Formula  Symmetry  System  Theory  Result
CoW  P-6m2  -  DFT (PBEsol)  lowest zone-centre optic mode frequency (negative when imaginary) 150.4 1/cm
PdPtS2Se2  -  2D slab  DFT (PBE)  conduction band minimum below the vacuum level 4.19 eV
ordered PbZr0.5Ti0.5O3  Pmm2  relaxed from a Pmm2 structure  SevenNet-0 (machine-learned potential)  ΔHf -2.40 eV/atom
BeY3PS4  P-43m  -  DFT (PBE)  lowest zone-centre optic mode frequency (negative when imaginary) 85.27 1/cm; ε∞ (isotropic average) 7.737